At the rev-vdW-DF2 level, the band of the antisymmetric N-H stretch of NH2 bonded to N and Ru (one mode per cell) at the reacting site after the step O-Ru(EtCp)* + N2H4 → O-Ru(NHNH2)* + EtCpH (earlier: Ru(EtCp)(dmpd) binds at O-H and loses dmpd as Hdmpd; dmpd = 2,4-dimethylpentadienyl) on α-cristobalite SiO2(101) with 4.9 single silanols per nm² (1.6 nm² cell) (remark: not checked against measurements; the product may have lower forms) shows a per-cell infrared absorption intensity for light polarized normal to the surface of 5.8 km/mol. At the rev-vdW-DF2 level, the band of the Si-Cl stretch of Cl bonded to Si (mixed with the motion of the slab's own bonds; rock of SiH3 bonded to Si; one mode per cell) at the reacting site after the step SiH3Cl(g) → SiH3* + Cl* (at the two atoms of one dimer (bare Si and bare Si)) on otherwise H-covered Si(001)-2×1 (2.4 nm² cell) (remark: not checked against measurements; the product may have lower forms) shows a per-cell infrared absorption intensity for light polarized normal to the surface of 8.1 km/mol.